{"compound": "BaCd11", "space_group": "I41/amd", "method": "DFT (PBEsol)", "remark": "doubtful: the average over energy may be far from the value at the Fermi level itself, and can even change the other way", "mean density of states in a window of roughly ±0.4 eV centred on EF [states/eV per atom]": 0.254}
{"compound": "MgAlB4", "space_group": "Immm", "system": "Ga_Al, on 1 of 4 sublattice sites", "method": "DFT-LDA", "remark": "doubtful: it includes the strain energy of another functional's geometry", "substitution energy [eV]": 1.5}
{"compound": "Al3PAs2", "space_group": "Imm2", "method": "r2SCAN meta-GGA", "calculated widest DOS gap near the Fermi level EF [eV]": 1.780, "calculated ε(lowest unoccupied) − ε(highest occupied) [eV]": 1.780}
{"compound": "CoNiSi4", "space_group": "R-3m", "system": "neutral V_Ni, 24-atom cell, chemical potentials of the pure elements", "method": "DFT (PBEsol)", "E_f [eV]": 2.8}